CaMn2O6Sn [No. 146], Mg-on-Mn substitution (site 2 of 2), 1-in-8 replacement by r2SCAN+rVV10 (remark: doubtful) => theoretical maximum bandgap in the neighbourhood of the Fermi energy 0.720 eV
Br4Cu2Zn [No. 111] by PBEsol => atomic volume 24.5 Å³/atom
CoTi [No. 63] by r²SCAN => DOS within ~0.4 eV of EF 0.592 states/eV per atom
BaO3Sn2 [No. 63] by vdW-DF2 => electron band mass 0.33 m0
Ag2CaIn5 [No. 71], Cu-on-Ag substitution, 1-in-6 replacement by N12 (remark: doubtful: it includes the strain energy of another functional's geometry) => substitutional energy 0.04 eV
(001)-oriented CaCo4Sn6 surface [No. 121], slab thickness = 13.9 Å by mBEEF => DOS within ~0.2 eV of EF 0.555 states/eV per atom
MgN4Ta2 [No. 63], neutral Ta-site vacancy, 42-atom host supercell, chemical potentials taken from the elemental phases by r²SCAN (remark: doubtful) => formation energy E_f 12.03 eV
(001)-oriented CaIn2Ni surface [No. 63], slab thickness = 11.3 Å by r²SCAN => theoretical band gap Eg 0.00 eV
AlF6Ir [No. 148], neutral Al-site vacancy, 32-atom host supercell by r²SCAN => total spin moment per cell 3 μ_B, max. atomic spin moment ms 0.514 μ_B
(100)-oriented Cs4O4Rh surface [No. 87], slab thickness = 17.2 Å by WC (remark: not the ground state) => ionization energy 1.14 eV
(010)-oriented AgITe surface [No. 12], slab thickness = 4.2 Å by HISS+SOC => ionization energy 5.87 eV
(11-20)-oriented C4SiTa2Zr surface [No. 156], slab thickness = 6.7 Å by HISS+SOC => theoretical band gap Eg 0.93 eV
SiGe [Amm2], neutral Ge interstitial, under +1.5% of biaxial strain in the (10-10) plane, 32-atom cell by PBEsol => theoretical energy gap between occupied and unoccupied states 0.000 eV
Ti8CoRhAl6 [P1] by r²SCAN (remark: doubtful: it includes the strain energy of another functional's geometry) => formation energy per atom -0.33 eV per atom
InSe2, neutral Se-site vacancy (next to 3 In) in a sheet, 24-atom host supercell by HSE06 (remark: doubtful) => ionization energy 6.43 eV
MgS4SnTl2 [No. 121], Ga-on-Sn substitution, 1-in-4 replacement by LDA (remark: doubtful: it includes the strain energy of another functional's geometry) => substitutional energy -0.36 eV